crystal; symmetry; system; functional; remark; result
Li₈GeO₆; #185; -; DFT (r2SCAN); -; "electron mass (in the ab plane) 0.65 m_e; electron mass (along c) 0.61 m_e"
Hf₂Ni₇; #12; -; DFT (r2SCAN); -; "states at Fermi level with spin-orbit coupling 0.79 per eV per atom; cohesive energy with spin-orbit coupling 5.32 eV/atom"
KSbClF3; Pbca; 121Sb Mössbauer spectrum; DFT (r2SCAN); -; "isomer shift against InSb (Sb) -5.93 mm/s; quadrupole coupling (Sb) 15.33 mm/s; field gradient Vzz (Sb) -35.0 ×10²¹ V/m²; field gradient's asymmetry (Sb) 0.07"
Ba₂ZnSi₂; #12; -; DFT (r2SCAN); -; volume 28.5 Å³ per atom
NaAgCdS₂; #156; -; DFT (r2SCAN); -; "electron mass (in the ab plane) 0.15 m_e; electron mass (along c) 0.27 m_e"
RbKSn₂Br₆; #146; -; r²SCAN+rVV10; -; volume 36.5 Å³ per atom
ZnCoCm₂O₆; #148; -; r²SCAN+U; One compound that might be among its lowest competing phases, Co3Cm4O10 (structure by analogy, space group P2_1/c, with 68 atoms in its primitive cell), went uncalculated, so the energy above the hull may be too low; energy above hull 78 meV/atom
Y₈RhAg₂; #12; -; DFT (r2SCAN); -; formation energy -0.27 eV per atom
Ni(SO₄)₂; #12; -; r²SCAN+U+rVV10 shifted to the HSE06 gap; -; "refractive index at long wavelengths 2.42; electronic permittivity 5.85; birefringence at long wavelengths 1.380; birefringence at 589 nm 0.809; onset of direct absorption at 1 per μm 1.93 eV; theoretical onset above band gap 0.10 eV"
Y₃In₃ZrSe₈; #166; -; r²SCAN+rVV10; -; "mean Bader basin volume (Y) 15.2 Å³; mean Bader basin volume (In) 28.6 Å³; mean Bader basin volume (Zr) 13.8 Å³; mean Bader basin volume (Se) 34.8 Å³"
Sc4ZrNi2Bi; I4/mcm; -; DFT (r2SCAN); -; "resistivity times mean free path along worst axis 62.8 ×10⁻¹⁶ Ω m²; spin polarisation of current -3 %"
Ba5(PO4)3Cl; P63/m; -; DFT (r2SCAN); -; mean electron effective mass 0.90 electron masses
Sc6AuGa3; P21/m; -; DFT (r2SCAN); -; "electrons per atom (filled shells, Sc 3d) 1.9; band centre from the Fermi level (filled shells, Sc 3d) -1.60 eV; electrons per atom (filled shells, Au 5d) 9.5; band centre from the Fermi level (filled shells, Au 5d) -5.37 eV; electrons per atom (filled shells, Ga 4s) 1.3; band centre from the Fermi level (filled shells, Ga 4s) -6.46 eV"
Ba₂Zn₄SnGe₃; #115; -; DFT (r2SCAN); -; "interband ε2 (0.5 eV) 54; interband ε2 (0.75 eV) 23; interband ε2 (1 eV) 13; interband ε2 (1.25 eV) 8.3; interband ε2 (1.5 eV) 9.8; interband ε2 (2 eV) 20"
Sr8NiAu2; C2/m; -; DFT (r2SCAN); -; "elastic constant (C44) 5.9 GPa; elastic constant (C55) 12.4 GPa; elastic constant (C66) 11.1 GPa; elastic constant (C15) -2.7 GPa; elastic constant (C25) 0.2 GPa; elastic constant (C35) 1.2 GPa"
Sr₂Ca₈Mg; #12; -; DFT (r2SCAN); -; formation energy 0.03 eV per atom
Ti₃MoPd₂; #65; -; DFT (r2SCAN); -; "interband ε2 (3 eV) 17; interband ε2 (5 eV) 11"
Ba₃AgSbO₆; #167; -; DFT (r2SCAN); -; "field gradient Vzz (Ag) -9.28 ×10²¹ V/m²; field gradient's asymmetry (Ag) 0.00; field gradient Vzz (Ba) -11.5 ×10²¹ V/m²; field gradient's asymmetry (Ba) 0.49; quadrupole coupling size (Ba) 65.9 MHz; highest NQR line (Ba) 34.2 MHz"
Sc₈P₃OS₃; #166; -; DFT (r2SCAN); -; "width of hyperbolic range 0.00 eV; mean interband ε2 from 800 to 2500 nm 25"
Ti2Ta4Nb; P-1; -; DFT (r2SCAN); -; "interband ε2 (0.5 eV) 167; interband ε2 (0.75 eV) 83; interband ε2 (1 eV) 41; interband ε2 (1.25 eV) 24; interband ε2 (1.5 eV) 17; interband ε2 (2 eV) 12"
C₁₂H₈CuN₄O₂; #2; -; r²SCAN+rVV10; -; magnetisation 0.043 T
Ti₂Ni₂Ag; #127; -; DFT (r2SCAN); -; "absorption of a small sphere in water (400 to 700 nm) 12 μm²/μm³; absorption of a small sphere in water (700 to 1350 nm) 5.2 μm²/μm³"
Ti₂Ir₂Sn; #127; -; DFT (r2SCAN); -; "shear modulus 73.5 GPa; Young's modulus 196 GPa; Poisson ratio 0.33; density 12 g/cm³; hydrostatic bulk modulus 191 GPa; universal anisotropy index 0.64"
Cr2S2IBr; Pmm2; -; hybrid DFT (HSE06); -; "theoretical least direct gap 1.55 eV; theoretical band gap with spin-orbit coupling 1.42 eV"
Tl₂Ge₂S₅; #15; -; r²SCAN+rVV10 shifted to the HSE06 gap; -; "refractive index at 589 nm (at 10° from a) 2.66; refractive index at 589 nm (along b) 2.66; refractive index at 589 nm (at 28° from c) 2.69"
SrIn2Ga2; I4/mmm; -; DFT (r2SCAN); -; "mean Bader basin volume (Sr) 21.6 Å³; mean Bader basin volume (In) 28.7 Å³; mean Bader basin volume (Ga) 24.3 Å³"
LaZnC; C2/m; -; DFT (r2SCAN); -; formation energy -0.34 eV per atom
AlAsSe3; C2/m; -; r²SCAN+rVV10; -; "electron density of states mass 0.65 m_e; effective density of conduction states at 300 K 1.3e+19 per cm³; distance to the next conduction band 0.44 eV; hole mass 0.66 m_e; hole density of states mass 4.1 m_e; effective density of valence states at 300 K 2.1e+20 per cm³"
Sr₃CoNbO₇; #110; -; r²SCAN+U; -; volume 13.5 Å³ per atom
Rb₂ZrF₆; #63; -; DFT (r2SCAN); -; "quadrupole coupling size (Zr) 38.5 MHz; highest NQR line (Zr) 10.5 MHz"
Rb₆SeBr₂Cl₂; #12; -; r²SCAN+rVV10; -; volume 42.8 Å³ per atom
CsK₂At₃; #164; -; r²SCAN+rVV10; -; "hole mass (in the ab plane) 2.4 m_e; hole mass (along c) 2.4 m_e"